Calculations on monoclinic Hf2TaS5Se (space group No. 8) with PBE+D3(BJ) yield a lattice parameter a of 13.21 Å, a lattice parameter b of 3.509 Å, a c-axis lattice parameter of 8.416 Å, a theoretical density of 6.880 g/cc, a mean nearest-neighbor separation of 2.503 Å and a lattice angle β of the conventional cell of 106.0 °.
Calculations on an antimony-for-silicon substitution (Sb_{Si}) in monoclinic Al2GeSiO7 (space group No. 8) (on 1 of 4 sublattice sites) with DFT (r2SCAN) yield a lattice parameter a of 6.352 Å, a lattice parameter b of 7.906 Å, a c-axis lattice parameter of 4.969 Å, a mean dopant-site bond length (CN = 4) of 1.934 Å and a per-atom volume change ΔV/V0 of 1.536 %.
Calculations on a (0001)-oriented surface of hexagonal Sn (space group No. 194) (H-passivated thin film, t = 7.7 Å) with MACE-MPA-0 (machine-learned potential) yield a surface formation energy with respect to the bulk and H2 molecules of 0.306 J m⁻².
With MACE-MPA-0 (machine-learned potential), we obtain for a (100)-oriented surface of orthorhombic ordered Ta0.5Nb0.5P (space group No. 44) (8.3-Å-thick slab) a surface energy per unit area of 2.08 J m⁻².
With BLYP, we obtain for a (001) slab of TaB (thickness ≈ 8 Å, W substituted for the outermost Ta) a WF of 3.91 eV.
With DFT-PBEsol, we obtain for the (11-20) surface of wurtzite MgO (space group P63mc) (5.0 Å film) a surface energy per unit area of 1.48 J m⁻². Experimentally, MgO (Fm-3m) has a surface energy of 1.2 J/m² (298 K).
Calculations on a neutral nitrogen vacancy (V_{N}) (next to 6 Ti) in trigonal HfTi2N3 (space group No. 164) (24-atom host supercell, chemical potentials taken from the elemental phases) with DFT-PBEsol yield an E_form of 2.96 eV.
With DFT-PBE, we obtain for Cs8BaPbBr12 (space group R-3) (remark: doubtful) an electron effective mass m* of 2.00 mₑ.